orthorhombic KCaSn2O6 (Cmmm) by SevenNet-0 (machine-learned potential) => minimum optical phonon frequency ω_min at the Γ point (imaginary modes negative) -106.7 cm-1
monoclinic C28H22O2S4 (P2_1/c), at a pressure of 2 GPa by r²SCAN+D3(BJ) => minimum optical phonon frequency ω_min at the Γ point (imaginary modes negative) 15.48 cm-1